| Compound | Symmetry | System | Method | Result |
|---|---|---|---|---|
| LiHgZn3InS6 | C2 | - | r2SCAN | magnetic moment 0.00 μB/atom |
| Ca3Zn3Sb4 | I-43d | - | r2SCAN | formation energy -0.70 eV/atom |
| NiRhBi4 | P21/c | - | r2SCAN+rVV10 | bulk modulus 88 GPa |
| SnGe2Si | P-4m2 | - | r2SCAN | formation energy 0.07 eV/atom |
| Zn30GeTe24S5 | C2 | - | HSEsol | density 5.56 g/cm³; energy above competing phases 62 meV/atom |
| In(SeO4)(OH) | P21/c | - | HSE06+D3 | computed least direct gap 4.89 eV; computed band gap with spin-orbit coupling 4.89 eV; density 4.37 g/cm³; energy above competing phases 6 meV/atom |
| CsPrTeCl2 | Pnma | - | r2SCAN+rVV10 | density 4.33 g/cm³; energy above competing phases 52 meV/atom |
| InAlO3 | Pna21 | - | HSE06 | magnetic moment 0.00 μB/atom |
| SnGe5 | P-1 | - | r2SCAN+rVV10 | shear modulus 48 GPa; Young's modulus 115 GPa |
| Sb2Te3 | C2/m | - | r2SCAN+D4 | mean surface energy of the equilibrium shape 0.26 J/m²; share of the equilibrium shape on its main form of face 33 %; flatness of the equilibrium shape 1.58; elongation of the equilibrium shape 1.29; sphericity of the equilibrium shape 0.87; formation energy of a 5 nm particle -0.052 eV per atom |
| Ti2RuOs | Fm-3m | (110) surface | r2SCAN | surface energy 2.98 J/m2 |
| CsScTe3 | Cc | - | r2SCAN+rVV10 | density 4.45 g/cm³; cohesive energy 3.59 eV/atom |